Compound & Symmetry & Case & Functional & Remark & Substitutional energy [eV] \\
\hline
Ga$_{4}$N$_{3}$P & P3m1, no. 156 & germanium substitutional on phosphorus, 1 in 4 & DFT-PBE & - & 1.14 \\
TaMoS$_{4}$ & P-6m2, no. 187 & vanadium substitutional on molybdenum, under +1% of biaxial strain in the (0001) plane, 1 in 4 & r2SCAN+rVV10 & - & 0.03 \\
Cs$_{3}$RbBr$_{2}$I$_{2}$ & R-3m, no. 166 & selenium substitutional on iodine, 1 in 8 & DFT-PBEsol & - & 2.73 \\
WMo2 & C2/m & Pb substituting for Mo (next to 4 Mo and 4 W), 1 in 24 & DFT-PBEsol & - & 2.76 \\
Si$_{2}$GeSn & P3m1, no. 156 & lead substitutional on tin, 1 in 9 & DFT-PBE & - & 0.77 \\
Na2PdC2 & P-3m1 & B substituting for C, 1 in 12 & MACE-MPA-0+D3(BJ) (machine-learned potential) & - & 1.08 \\
Zn$_{3}$InGaO$_{6}$ & R3m, no. 160 & germanium substitutional on indium, 1 in 4 & DFT-PBE & doubtful & 1.05 \\
Ti$_{3}$Co$_{2}$NiSi$_{3}$ & Amm2, no. 38 & hafnium substitutional on titanium (15-fold site), 1 in 12 & PET-OMAD-S (machine-learned potential) & - & 0.11 \\